| crystal | space group | case | theory | theoretical band gap E_g [eV] |
|---|---|---|---|---|
| Ga1 In2 Mg6 | P6̄2m, No. 189 | (101̄0) slab, 20.8 Å slab | HSEsol+SOC | 0.0 |
| C3 W4 | R3̄m, No. 166 | (112̄0) slab, 6.0 Å slab | DFT-HSE06 | 0.0 |